First-principles data

* C15H12N4O4 in P-1: r2SCAN+rVV10 valence-band hole effective mass at an angle of 16° to a 16 m0, hole eff. mass (24° from [111]) 37 m0
* RbH2Cl in Pmmn: r2SCAN+rVV10 b-axis hole effective mass 3.5 m0, a-axis hole effective mass 4.2 m0, effective mass of holes in the c direction 12 m0
* 3R-MoSeS: r2SCAN+rVV10 in-plane (ab) hole effective mass 0.74 m0, effective mass of holes in the c direction 1.1 m0
* NiSbO9P2 in Pnma: r2SCAN+U b-axis hole effective mass 4.3 m0, a-axis hole effective mass 12 m0, effective mass of holes in the c direction 40 m0
* hexagonal perovskite Nb4Ba5O15: r²SCAN in-plane (ab) hole effective mass 3.8 m0, effective mass of holes in the c direction 22 m0
* C10H10O12Zn2 in P2_1/c: r2SCAN+rVV10 b-axis hole effective mass 2.0 m0, hole effective mass at 4° from the c axis 7.2 m0, hole effective mass at 4° from the a* axis 27 m0
* ordered Mg0.25Cd0.75O in Cmmm: r²SCAN b-axis hole effective mass 0.51 m0, effective mass of holes in the c direction 1.3 m0, a-axis hole effective mass 1.4 m0
* BiBrCl2 in Cm: r2SCAN+rVV10 hole eff. mass (14° from [10−1]) 1.3 m0, hole eff. mass (10° from [101]) 2.0 m0, b-axis hole effective mass 3.2 m0
* AlGaS3 in C2/m: r2SCAN+rVV10 b-axis hole effective mass 2.4 m0, hole eff. mass (10° from [10−1]) 4.3 m0, hole eff. mass (22° from [101]) 14 m0
* Nb3SBr6Cl in P3m1: r2SCAN+rVV10 in-plane (ab) hole effective mass 6.8 m0, effective mass of holes in the c direction 8.4 m0
* In2USnBr8 in P-1: r2SCAN+U hole effective mass at 13° from the b axis 1.4 m0, valence-band hole effective mass at an angle of 23° to a 2.7 m0, hole eff. mass (17° from [10−1]) 4.0 m0
* MoRb2Cl6 in R-3m: r2SCAN+U+rVV10 in-plane (ab) hole effective mass 5.1 m0, effective mass of holes in the c direction 4.5 m0